DFT results

Formula & Case & Theory & Remark & Result \\
\hline
amorphous Ta2O5 with 4.7×10¹⁴ OH/cm² & reaction [C4H9O3P]H* + MoCl5 → [C4H9O3P]MoCl4* + HCl at a full inhibitor layer of butylphosphonic acid (bound by BuPO3H2 + OH* → PC4H10O3* + H2O; 4.7 per nm²), less one molecule per cell,, 1.27 nm² periodic slab, gas held at 10 Pa & transition-state theory on HSE06-D3(BJ)//r²SCAN+rVV10 & not checked against measurements; a chelated product may be lower; from a constrained structure, not a true saddle; one patch of a glass that a learned potential made; the products lie above the transition state; the reference layer relaxed to a lower form; the separated products may be too high; the slab has a lower form; with estimated vibrations & log10 of the net rate per site in s⁻¹, ignoring competing reactions (250 °C) 4.1; log10 of the net rate per site in s⁻¹, ignoring competing reactions (400 °C) 4.0; log10 of the net rate per site in s⁻¹, ignoring competing reactions (550 °C) 3.7 \\
monoclinic hafnium oxide & Nb atom occupying a Hf lattice site (Nb_Hf), charge -1, spin 1, about C1 symmetry, nucleus: Hf with 7 O at 2.05 to 2.26 Å, 3.39 Å from the atom with the most spin & HSE06 & hardly checked against measurements for such a metal; the isotropic part lacks core polarization & isotropic ¹⁷⁷Hf hyperfine coupling a 3.50 MHz; axial ¹⁷⁷Hf hyperfine coupling b (A∥ = a + 2b) -0.09 MHz \\
gaseous LaBr & name: lanthanum monobromide & CCSD(T)//ωB97X-D3(BJ) & not checked against measurements; a ground state's spin is unsure & adiabatic ionization energy 5.74 eV; vertical electron affinity 1.04 eV; adiabatic electron affinity 1.13 eV \\
β-Si3N4 (10-10) slab with 4.5 surface NH2 and 4.5 surface NH per square nanometer & etch step (*N)2SiF2 + HF(g) + NH3(g) → (*N)SiF3 + *NH + NH3(g) (HF breaking the Si-N back bond, with NH3 as the proton's relay; once the site has reacted with 1 HF), surface unit cell of 1.32 nm² & rev-vdW-DF2//r²SCAN+rVV10 & not checked against measurements; other bonds change too & reaction energy (from the separated reactants to the separated products, at the best site found) -1.08 eV \\
Ti-alloyed polar Pca2₁ HfO2 with Ti on 6.25% of cation sites & (001) thin film, -1% epitaxial strain, one Hf30Ti2O64 SQS supercell, lowest unconstrained path found for ferroelectric switching of 32 f.u. & r²SCAN & not checked against measurements & switching barrier 33.1 meV per formula unit \\
isolated neutral Zr–Pb diatomic system & lowest state identified, spin-unrestricted SCF & scalar-relativistic r²SCAN & - & net number of unpaired spins (0.35 Å apart) 0.00; net number of unpaired spins (0.4 Å apart) 4; net number of unpaired spins (0.45 Å apart) 6; net number of unpaired spins (0.6 Å apart) 2; net number of unpaired spins (0.7 Å apart) 2; net number of unpaired spins (0.8 Å apart) 2 \\
gas-phase reaction Sc(MeCp)3 → Sc(cyclo[C(CH2)CHCHCHCH])(MeCp) + cyclo[C(CH3)CHCH2CHCH] & - & rev-vdW-DF2//PBE0-D3(BJ) & not checked against measurements & reaction enthalpy at 298 K 180.5 kJ/mol \\
Mo(110), with half a layer of O in threefold hollows (2×1) & reacted Si2Cl6 (split into Cl4Si2 (on O) and 2 × Cl (on Mo)), coverage 0.89 per nm² & r²SCAN on r²SCAN+rVV10 geometries & other products may be lower & work function with the adsorbate 4.73 eV \\
gas-phase dissociative electron attachment e⁻ + InMe(SMe) → InMe⁻ + SMe & - & CCSD(T)//ωB97X-D3(BJ) & not checked against measurements & thermochemical threshold energy at 0 K 1.36 eV \\
gaseous GeF4(OH2) & name: aquatetrafluorogermanium & PBE0-D3(BJ)//ωB97X-D3(BJ) & not checked against measurements; DFT may falsely share the charge between the ion's pieces & adiabatic ionization energy (the cation is in loosely held pieces) 11.74 eV \\
F at an interstitial site in amorphous In-Ga-Zn oxide (In:Ga:Zn = 1:2:1 at. ratio) & fluoride when the charge is -1, with F bonds of 1.98 Å to Zn, 1.99 Å to Ga and 2.10 Å to a second Zn, Fermi level at the CB minimum, μ_F taken from ½F2 & HISS & a learned potential made the glass; not checked against measurements; one site in one model & formation energy (charge -1) -3.94 eV \\
dimerized Si(100) (2×1) with a monolayer of H, one on each dimer atom & C atom (in C5H6F3O2; bonded to 2 C and O) of reacted trifluoroacetylacetone (enol) (turned into C5H6F3O2 (with H from the slab, on Si)), at a coverage of 0.85/nm² & PBEsol ΔSCF on r²SCAN+rVV10 geometries & its lab check passed, but had no case like this; other products may be lower & core-level C 1s binding energy (from the vacuum level of the adsorbate-free surface, calibrated to one measured line) 291.12 eV \\
single Rh adatom at an Sb-substituted A-type step of Rh(111), with every second edge atom replaced by Sb & - & r²SCAN+rVV10 & the adatom is metastable, as it's lower once it enters or rearranges the surface; the slab's magnetism may be an artefact; the added element's arrangement is assumed & energy at the step's foot relative to the terrace -1.115 eV \\
polar orthorhombic ZrO2 (space group 29) with cation-site Sb at 6.25% and compensating O vacancies on 1.56% of the O sublattice & cell relaxed to zero stress, single Zr30Sb2O63 SQS, all units switched together via the tetragonal structure & r²SCAN+rVV10 & - & mean travel of the anions relative to the cations 0.497 Å; effective charge of an anion over its travel -1.97 e \\
reaction Ru(acac)2(CO)2* → Ru(acac)2(CO)* + CO* on Ru(0001) precovered with 1.9 acac per nm² & 1.59 nm² cell, acac: acetylacetonate & rev-vdW-DF2 & the saddle has no imaginary mode on a rigid slab & Ru-C distance in the transition state (breaking bond) 3.21 Å; net Bader charge on the adsorbate in the transition state -1.28 e; zero-point correction to the forward barrier 0.00 eV \\
HfCl3/HfSi(210) adsorption system (Si-terminated surface, crystal axes chosen so that b < c < a) & - & RPBE//rev-vdW-DF2 & the same calculation in rev-vdW-DF2 missed its lab check on binding energies & harmonic free energy of adsorption at 10 Pa (200 °C) -1.23 eV; harmonic free energy of adsorption at 10 Pa (300 °C) -0.95 eV; harmonic free energy of adsorption at 10 Pa (400 °C) -0.68 eV \\